Computed values

WC run on orthorhombic intermetallic Hf6Co4Cu5Au (Amm2, No. 38), at 16 GPa finished: density of states within about 0.4 eV of the Fermi level = 0.695 states/eV per atom
MS-B86bl run on trigonal Ta2Sn3S3Se7 (P3m1, No. 156) finished: density of states within about 0.4 eV of the Fermi level = 0.278 states/eV per atom
OFR2 run on tetragonal intermetallic VPt2 (I4_1/amd, No. 141) finished: density of states within about 0.4 eV of the Fermi level = 0.932 states/eV per atom
r2SCAN meta-GGA run on monoclinic MgYPd4SnPb (C2/m, No. 12), at 10 GPa finished: density of states within about 0.4 eV of the Fermi level = 0.385 states/eV per atom
MS-PBEl run on triclinic SrCaPdNiAs4 (P1, No. 1), +1% uniaxial strain along [100] finished: density of states within about 0.4 eV of the Fermi level = 0.371 states/eV per atom
DFT (PBEsol) run on MnCo2Pt8 (C2/m), -1% biaxial strain in the (100) plane finished: density of states within about 0.4 eV of the Fermi level = 1.134 states/eV per atom, spin polarisation near the Fermi level = -15.85 %, largest spin moment on one atom = 3.509 μB, energy relative to the unstrained cell = 3.030 meV/atom, mean in-plane stress, positive in tension = -3.498 GPa
r2SCAN meta-GGA run on triclinic Co2Cu2In2BiSb (P1, No. 1), P1 order with 50% unlike pairs finished: density of states within about 0.4 eV of the Fermi level = 0.543 states/eV per atom, energy relative to the Pm order = -4.292 meV/atom
DFT (PBEsol) run on LaCe2Fe3Ge9 (Fmm2), +1.5% biaxial strain in the (001) plane finished: density of states within about 0.4 eV of the Fermi level = 1.439 states/eV per atom, energy relative to the unstrained cell = 4.896 meV/atom, mean in-plane stress, positive in tension = 2.784 GPa
DFT (PBEsol) run on BiO2 (I41/amd) finished: density of states within about 0.4 eV of the Fermi level = 0.302 states/eV per atom, energy relative to the rutile structure = 15.72 meV/atom
r2SCAN meta-GGA run on AuSnSb (P213) finished: density of states within about 0.4 eV of the Fermi level = 0.379 states/eV per atom
optB88-vdW run on triclinic tantalum vanadium zirconium selenide (TaVZr2Se8) (P-1, No. 2) finished: density of states within about 0.4 eV of the Fermi level = 0.433 states/eV per atom, spin polarisation near the Fermi level = 56.41 %, largest spin moment on one atom = 1.828 μB
rev-vdW-DF2 run on trigonal Sn3S2Se2Te2 (P3m1, No. 156), P3m1 order with 0% unlike pairs finished: density of states within about 0.4 eV of the Fermi level = 0.327 states/eV per atom, energy relative to the P3m1 order with 33% unlike pairs = -4.412 meV/atom
DFT (PBEsol) run on monoclinic intermetallic Ag3Au3In2 (C2, No. 5), +3% biaxial strain in the (001) plane, other dimensions held (remark: doubtful) finished: density of states within about 0.4 eV of the Fermi level = 0.335 states/eV per atom, energy relative to the unstrained cell = 22.70 meV/atom
r2SCAN+SOC run on rhombohedral intermetallic Ag8In3Sn (R3m, No. 160), +3% uniaxial strain along [0001], other dimensions held finished: density of states within about 0.4 eV of the Fermi level = 0.342 states/eV per atom
HISS run on tetragonal intermetallic Sc2HfZr3Zn6 (I4mm, No. 107), +1% biaxial strain in the (001) plane finished: density of states within about 0.4 eV of the Fermi level = 0.470 states/eV per atom
DFT (PBEsol) run on orthorhombic zirconium platinum nickel silicide (Zr2PtNiSi4) (Cmc2_1, No. 36), Cmc21 order with 50% unlike pairs finished: density of states within about 0.4 eV of the Fermi level = 0.483 states/eV per atom, energy relative to the Pm order = -10.43 meV/atom
DFT (PBEsol) run on monoclinic yttrium selenide (Y5Se7) (C2/m, No. 12) finished: density of states within about 0.4 eV of the Fermi level = 0.223 states/eV per atom
r2SCAN-L run on orthorhombic Cu5AuAg2In6Sn2 (Fmm2, No. 42) (remark: doubtful) finished: density of states within about 0.4 eV of the Fermi level = 0.309 states/eV per atom
r2SCAN meta-GGA run on AlInBi4Se8 (P2/m), -1% uniaxial strain along [100] finished: density of states within about 0.4 eV of the Fermi level = 0.356 states/eV per atom, energy relative to the unstrained cell = 0.300 meV/atom, uniaxial stress, positive in tension = -0.348 GPa
SG4 run on rhombohedral intermetallic TiNb2Ru4Al (R-3m, No. 166), R-3m order with 100% unlike pairs finished: density of states within about 0.4 eV of the Fermi level = 0.592 states/eV per atom
r2SCAN meta-GGA run on MgNb2Pt9 (P4/mmm) finished: density of states within about 0.4 eV of the Fermi level = 0.479 states/eV per atom
LAK run on trigonal palladium nickel tin antimonide (Pd7Ni2Sn2Sb) (P-3m1, No. 164) finished: density of states within about 0.4 eV of the Fermi level = 0.481 states/eV per atom
r2SCAN meta-GGA run on tetragonal iron palladium platinum boride (Fe4PdPtB4) (P4/m, No. 83), no spin finished: density of states within about 0.4 eV of the Fermi level = 1.099 states/eV per atom, energy relative to the ferromagnetic start = 665.0 meV per Fe atom
DFT (PBEsol) run on orthorhombic titanium vanadium oxide (TiVO4) (Pmmm, No. 47) finished: density of states within about 0.4 eV of the Fermi level = 0.401 states/eV per atom, spin polarisation near the Fermi level = 81.20 %, largest spin moment on one atom = 0.996 μB, energy relative to the I41md order = 6.191 meV/atom